First-principles data

HISS+SOC gives a (11-20) film of CsPtF6 (about 8 Å thick (on the ordered crystal's own axes), with Br for the outermost F) a vacuum work function of 6.97 eV.
HSE12s predicts that a (100) slab of GaCoFe (I4mm, tetragonal) (5.7 Å slab) (remark: doubtful: it includes the strain energy of another functional's geometry) has a surface energy σ of 1.58 J m-2.
DFT-PBEsol gives YMoW3Cu3O12 (R-3) a DOS within ~0.4 eV of EF of 0.417 states/eV per atom, a spin polarization near the Fermi level of 4.48 % and a ΔH_mix relative to YW₄Cu₃O₁₂ (Im-3) and YMo₄Cu₃O₁₂ (Im-3) of -10.54 meV per atom.
hybrid DFT (HSE06) gives ZnLa₂BaS₅ (I4/mcm, tetragonal) a calculated largest gap near EF of 2.293 eV and a calculated occupied-unoccupied gap of 2.293 eV.
When SeO2 (downeyite, P42/mbc) is measured, the density is 4.161 g/cm³ (X-ray). DFT-PBEsol gives SeO2 (P41212) a density of 4.361 g cm⁻³, a mean nearest-neighbour distance of 1.697 angstrom, an a-axis lattice constant of 4.921 angstrom, a c-axis lattice parameter of 6.977 angstrom and an average distance from Se to its 4 nearest neighbors of 1.915 angstrom.
PET-OMat-S (machine-learned potential) predicts that BiRu₈Y₆Sb (P2/m, monoclinic) has a volume of 19.0 Å³ per atom.
PET-OMat-S (machine-learned potential) predicts that Pt₅RhTa₆ (Immm, orthorhombic) (remark: without LO-TO splitting) has a highest phonon wavenumber at q = 0 (without LO–TO splitting) of 194 cm^-1.
DFT (r2SCAN) predicts that the (100) surface of NiAl2 (C2/m) (6.4 Å film) has a surface energy σ of 1.15 J m-2.
hybrid DFT (HSE06) gives LaPd2Ga (R-3m) a calculated energy gap of 0.00 eV.
hybrid DFT (HSE06) predicts that a (010) slab of Y₆CSe₅ (C2/m, monoclinic) (5.9 Å slab) has a calculated energy gap of 0.00 eV.
PET-MAD-S 1.6 (machine-learned potential) gives a neutral Hf vacancy in Hf2TiGe2 (P4/mbm) (30-atom cell, from the pure elements) a defect formation enthalpy ΔHf of 2.86 eV.
hybrid DFT (HSE06) gives a (100) slab of K₅HBr₄ (I4/mmm, tetragonal) (9.2 Å slab) a calculated energy gap of 3.81 eV.
DFT (r2SCAN) gives a (100) thin film of AlAu₆Pd₂ (approximately 14 Å thick, indexed in the ordered unit cell, with Pt on the outermost Au sites) a vacuum work function of 5.11 eV.
DFT (LDA) gives a (010) slab of Cu₃SbTe₄ (Pmn2₁, orthorhombic) (14.6 Å slab) a vacuum work function of 5.15 eV.
DFT-PBEsol predicts that substitutional P on the Te site in β-tellurium(VI) oxide (sublattice concentration 1/8) has a substitutional energy of -0.41 eV.
hybrid DFT (HSE06) predicts that a neutral Na vacancy in NaIO3 (Pnma) (40-atom cell) has an average outward movement of the atoms coordinating the defect site of 0.182 angstrom and a displacement d_max of the most displaced host atom of 0.428 angstrom.
DFT (r2SCAN) gives Mn2CrCo6Ge3 (C2/m) a magnetic moment of 1.17 μB/atom.
DFT (r2SCAN) gives neutral Ar in an interstitial position in Nb₅BaO₈ (P4/m, tetragonal) (supercell of 28 atoms) a displacement d_max of the most displaced host atom of 0.849 angstrom.
hybrid DFT (HSE06) gives a neutral Al vacancy (next to 3 P and 1 Sb) in Al₂Ga₄P₃Sb₃ (P3m1, trigonal) (36-atom host supercell, chemical potentials taken from the elemental phases) (remark: doubtful: it includes the strain energy of another functional's geometry) a defect formation enthalpy ΔHf of 3.74 eV.
DFT (r2SCAN) predicts that Sr₁₂SiGe₃O₄ (Pm, monoclinic) has a heat of formation of -1.58 eV/atom.
DFT (r2SCAN) gives a (10-10) slab of hexagonal palladium monotelluride (7.2 Å slab) a surface energy σ of 0.41 J m-2.
DFT-PBEsol predicts that Bi₄Ni₂Rb₃Cs (Amm2, orthorhombic) has a heat of formation of -0.22 eV/atom.
DFT (r2SCAN) predicts that Cd2Ir2Al3Sn (Cm) has a density of 9.199 g cm⁻³, a mean nearest-neighbour distance of 2.611 angstrom, an a-axis lattice constant of 9.754 angstrom, a lattice constant b of 3.883 angstrom, a c-axis lattice parameter of 7.718 angstrom and a β angle of the conventional unit cell of 92.44 °.
r²SCAN+SOC predicts that the (100) surface of Ca5LaN4 (C2/m) (15.2 Å film) has a vacuum work function of 3.12 eV.